Simulation summary

Within HSE06 hybrid DFT, an N vacancy near the interface of Si3N4 on GaN(1-100) (6.3 Å into the GaN from interface 2, at a site bonded to 4 Ga) (remark: one site in one model; this method missed its lab check) is found to have an effective correlation energy U (charge 0) of 0.09 eV.
near-interface Fe_Ga in an a-Al2O3/a-InGa3Zn2O8 stack (within a-InGa3Zn2O8, 0.4 Å beyond interface 1, first shell of 4 O) was studied in HISS (remark: one site in one model; includes a wider rearrangement of the stack; not converged with the cell's size; an unsure charge correction), where its effective correlation energy U (charge +2) equals 0.27 eV, its effective correlation energy U (charge +1) equals 1.06 eV and its effective correlation energy U (charge 0) equals 1.18 eV.
Within HSE06 hybrid DFT, a Si vacancy near the interface of SiO2 on Si(111) (1.5 Å into the Si from interface 2, at a site bonded to 4 Si) (remark: one site in one model; a nearby site is lower; a lower state of another sort isn't counted; includes a wider rearrangement of the stack; the carrier is trapped on other atoms nearby; this method missed its lab check) is found to have an effective correlation energy U (charge -1) of 0.56 eV.
self-trapped holes (a peroxide at charge +2) in amorphous Ga-Zn oxide (Ga:Zn = 1:1) (on atoms within a few Å of an O site at the top of the valence band, originally bonded to Ga at 1.99 Å, Zn at 2.00 Å, Zn at 2.04 Å, Ga at 2.05 Å) was studied in HSE06 (relaxed in HSE06) (remark: a learned potential made the glass; not checked against measurements, and a related check on crystals missed; one site in one model), where its effective correlation energy U equals -0.98 eV.
Within HISS, oxygen at an interstitial site near the junction of monoclinic-phase HfO2(001) and amorphous SiO2 (5.2 Å from interface 2 on the a-SiO2 side, q = +1: 1 O + 2 Si neighbours, q = -2: 2 Si neighbours) (remark: one site in one model; the same calculation in HSE06 missed its lab check) is found to have an effective correlation energy U (charge 0) of 3.25 eV.
Within r2SCAN meta-GGA, missing O atom near the interface of an Al2O3 film on Si(001) (lower Si(001)/a-Al2O3 interface (interface 2), 6.7 Å into the a-Al2O3, site bonded to 3 Al) (remark: one site in one model; a lower structure may be missing; the same calculation in HSE06 missed its lab check) is found to have an effective correlation energy U (charge +1) of 0.30 eV.
N on O's site in amorphous In-Ga-Zn oxide (In:Ga:Zn = 1:2:1) (mean over sites) was studied in HISS (remark: a learned potential made the glass; not checked against measurements, and a related check on crystals missed; a single hole may be bound too weakly), where its effective correlation energy U equals 0.35 eV.
Within r2SCAN meta-GGA, near-interface La_Hf in an a-HfO2/a-InGaZn4O7 stack (within a-HfO2, 0.8 Å beyond interface 1, first shell of 5 O) (remark: one site in one model; involves a charge at which the stack's own anions bond to each other; the same calculation in HSE06 missed its lab check) is found to have an effective correlation energy U (charge 0) of -0.73 eV.
Within HSE06 hybrid DFT, a V_As defect in the vicinity of the interface between HfO2 and the Ga-terminated (001) surface of GaAs (7.6 Å from interface 1 toward the GaAs bulk, top cation-terminated (001) GaAs/HfO2 boundary, bonds to 4 Ga) (remark: one site in one model; the defect moves or rebonds away from this site; includes a wider rearrangement of the stack; this method missed its lab check) is found to have an effective correlation energy U (charge -2) of -0.55 eV.
V_N near the SiO2/Al0.25Ga0.75N interface on the polar faces of Al0.25Ga0.75N (5.8-Å depth in Al0.25Ga0.75N relative to interface 2, (000-1) (N-polar) Al0.25Ga0.75N face adjoining SiO2, bonded to 2 Al plus 2 Ga atoms) was studied in r2SCAN meta-GGA (remark: one site in one model; includes a wider rearrangement of the stack; the same calculation in HSE06 missed its lab check), where its effective correlation energy U (charge +1) equals 2.48 eV and its effective correlation energy U (charge 0) equals 0.27 eV.
Within HISS, O_i point defect near the interface of a-HfO2 on a-In2O3 (a-In2O3 side, 5.0 Å from interface 2, nearest neighbors 2 In and 1 O (q = +2), 3 In (q = -2)) (remark: one site in one model; includes a wider rearrangement of the stack; the defect moves or rebonds away from this site; not converged with the cell's size; its depth differs with its charge; the same calculation in HSE06 missed its lab check) is found to have an effective correlation energy U (charge +1) of -1.31 eV and an effective correlation energy U (charge 0) of 2.02 eV.
N on O's site near the interface of amorphous HfO2 on amorphous InGa3Zn2O8 (0.6 Å into the amorphous InGa3Zn2O8 from interface 1, at a site bonded to 1 Ga + 1 Hf + 1 Zn) was studied in r2SCAN meta-GGA (remark: one site in one model; includes a wider rearrangement of the stack; not converged with the cell's size; the same calculation in HSE06 missed its lab check), where its effective correlation energy U (charge +3) equals 0.23 eV, its effective correlation energy U (charge +2) equals 0.49 eV, its effective correlation energy U (charge +1) equals 0.13 eV and its effective correlation energy U (charge 0) equals -0.37 eV.